Calculated properties

r2SCAN ΔSCF on r2SCAN+rVV10 geometries predicts that a Cl atom (in C10H10ClHf; bonded to Hf; accepting 2 H bonds from O) of the adsorbed product of the step O-H* + HfCp2Cl2 → O-Hf(C5H5)2Cl* + HCl on α-cristobalite SiO2(101) surface with 4.9 single silanol groups per nm² (coverage = 0.61/nm2) (remark: not checked against measurements; the product may have lower forms) has a core-level Cl 2p3/2 binding-energy shift (relative to Cl bonded to Hf in gaseous HfCp2Cl2) of 0.62 eV, an initial-state part of the Cl 2p3/2 shift (relative to Cl bonded to Hf in gaseous HfCp2Cl2) of 1.19 eV and a final-state (screening) part of the Cl 2p3/2 shift (relative to Cl bonded to Hf in gaseous HfCp2Cl2) of -0.57 eV. RPBE ΔSCF on r2SCAN+rVV10 geometries predicts that a Cl atom (bonded to 3 Mo of the surface) of reacted MoO2Cl2 (split into ClMo (on Mo), 2 × O (on Mo) and Cl (on Mo)) on adsorbate-free Mo(110) (coverage = 0.89/nm2) (remark: not checked against measurements; other products may be lower) has a ΔBE(Cl 2p3/2) vs. Cl bonded to Mo in MoO2Cl2(g) (adsorbate-free surface work function Φ added) of -2.62 eV.